Task: estimate the transition-state theory on optB88-vdW//r2SCAN+rVV10 (no better than guessing on published processes) result for the initial uptake of tricarbonyl(trimethylenemethane)ruthenium with no inhibitor on Si(100)-(2×1) with one OH and one H on each dimer, all OH on the same side of the row, versus amorphous SiO₂ with 4.1 OH per nm² (precursor at 10 Pa) (remark: r2SCAN+rVV10 missed its lab check on sticking probabilities; first steps on ideal surfaces, not a film's selectivity; one patch of a glass that a learned potential made; the limits are for a further step that takes 1 s or no time; the reference surface relaxed to a lower form; the slab has a lower form; this approach missed its lab check on selectivity).
Answer: lower limit of log10 of the uptake rate on hydroxylated Si over that on SiO2 (150 °C) -6.0, lower limit of log10 of the uptake rate on hydroxylated Si over that on SiO2 (250 °C) -7.4, lower limit of log10 of the uptake rate on hydroxylated Si over that on SiO2 (350 °C) -7.8, upper limit of log10 of the uptake rate on hydroxylated Si over that on SiO2 (150 °C) -4.4, upper limit of log10 of the uptake rate on hydroxylated Si over that on SiO2 (250 °C) -1.4 and upper limit of log10 of the uptake rate on hydroxylated Si over that on SiO2 (350 °C) 1.0